Simulation summary

DD-PBE0 on HSE06 geometries run on silicon-I, substitutional bismuth atom, charge 0, spin 1/2, about Td symmetry, nucleus: Si with 4 Si at 2.35 to 2.36 Å, 5.78 Å from the atom with the most spin, mean of 12 alike (remark: the cell is far too small for this state; the isotropic part lacks core polarization) finished: isotropic ²⁹Si hyperfine coupling a = -19.3 MHz, axial ²⁹Si hyperfine coupling b (A∥ = a + 2b) = -0.13 MHz
PBEsol on HSE06 geometries run on 4H-silicon carbide, carbon-sulfur pair (Cᵢ–S_C), 4H polytype, charge +1, spin 1/2, on the hexagonal site of C, about C1 symmetry, nucleus: Si with 3 C at 1.80 to 1.85 Å and 1 S at 2.19 Å, 2.31 Å from the atom with the most spin (remark: the isotropic part lacks core polarization) finished: isotropic ²⁹Si hyperfine coupling a = -59.1 MHz, axial ²⁹Si hyperfine coupling b (A∥ = a + 2b) = -4.70 MHz
PBEsol on HSE06 geometries run on zircon-type ZrSiO₄, hydrogen-lanthanum pair (Hᵢ–La_Zr), charge +1, spin 1/2, about C1 symmetry, nucleus: Si with 4 O at 1.61 to 1.67 Å, 2.99 Å from the atom with the most spin (remark: this charge is never the stable one; the isotropic part lacks core polarization) finished: isotropic ²⁹Si hyperfine coupling a = 10.4 MHz, axial ²⁹Si hyperfine coupling b (A∥ = a + 2b) = -0.39 MHz
PBEsol on HSE06 geometries run on zinc blende Si₀.₅Ge₀.₅ (F-43m, no. 216), chromium on the silicon site, an ordered alloy, charge 0, spin 1, about Td symmetry, nucleus: Si with 4 Ge at 2.40 Å, 7.86 Å from the atom with the most spin, mean of 12 alike (remark: may be spin-contaminated; the isotropic part lacks core polarization) finished: isotropic ²⁹Si hyperfine coupling a = 1.23 MHz, axial ²⁹Si hyperfine coupling b (A∥ = a + 2b) = 0.45 MHz
HSE run on quartz (silicon dioxide) (P3₂21, no. 154), sulfur-carbon pair (S_O–C_O), charge +1, spin 1/2, about C1 symmetry, nucleus: Si with 3 O at 1.58 to 1.60 Å and 1 S at 2.27 Å, 3.61 Å from the atom with the most spin (remark: the isotropic part lacks core polarization) finished: isotropic ²⁹Si hyperfine coupling a = -73.2 MHz, axial ²⁹Si hyperfine coupling b (A∥ = a + 2b) = -5.81 MHz
HSE run on Si2N2O (Cmc21), B on Si's site next to P on Si's site, charge -1, spin 1/2, about C1 symmetry, nucleus: Si with 1 O at 1.63 Å and 3 N at 1.71 to 1.74 Å, 3.16 Å from the atom with the most spin (remark: this charge is never the stable one; the isotropic part lacks core polarization) finished: isotropic ²⁹Si hyperfine coupling a = -60.9 MHz, axial ²⁹Si hyperfine coupling b (A∥ = a + 2b) = -3.58 MHz
r²SCAN on HSE06 geometries run on ordered Hf₀.₅Zr₀.₅O₂ (Pc, no. 7), silicon-fluorine pair (Si_Hf–F_O), polar orthorhombic phase, Hf and Zr in alternate (001) planes, charge 0, spin 1/2, on the O site with 2 Hf and 1 Zr at a mean 2.11 Å, about C1 symmetry, nucleus: Si with 3 O at 1.68 to 1.72 Å, part of the defect and with the most spin (remark: this charge is never the stable one; the isotropic part lacks core polarization) finished: isotropic ²⁹Si hyperfine coupling a = -1633 MHz, axial ²⁹Si hyperfine coupling b (A∥ = a + 2b) = -57.4 MHz
r²SCAN on HSE06 geometries run on β-silicon nitride, technetium on the silicon site, charge +2, spin 1/2, about Cs symmetry, nucleus: Si with 4 N at 1.71 to 1.79 Å, 3.16 Å from the atom with the most spin (remark: the isotropic part lacks core polarization) finished: isotropic ²⁹Si hyperfine coupling a = -12.3 MHz, axial ²⁹Si hyperfine coupling b (A∥ = a + 2b) = -1.75 MHz
r²SCAN on HSE06 geometries run on tetragonal hafnium orthosilicate (I4₁/amd, no. 141), vacancy-silicon pair (v_O–Si_Hf), charge +1, spin 1/2, about Cs symmetry, nucleus: Si with 3 O at 1.62 to 1.63 Å, with the most spin (remark: this charge is never the stable one; the isotropic part lacks core polarization) finished: isotropic ²⁹Si hyperfine coupling a = -734 MHz, axial ²⁹Si hyperfine coupling b (A∥ = a + 2b) = -48.7 MHz
r²SCAN on HSE06 geometries run on o-hafnia (Pca2₁, no. 29), tantalum-silicon pair (Ta_Hf–Si_Hf), charge -2, spin 1/2, about C1 symmetry, nucleus: Si with 3 O at 1.75 to 1.83 Å, part of the defect, 3.6 Å from the atom with the most spin (remark: the electron may be partly the host's own; the isotropic part lacks core polarization) finished: isotropic ²⁹Si hyperfine coupling a = 1.28 MHz, axial ²⁹Si hyperfine coupling b (A∥ = a + 2b) = -0.56 MHz